Calculated properties

formula & space group & method & mean electron mass [m_e] \\
\hline
SnSiO4 & P-3m1 & r2SCAN & 0.50 \\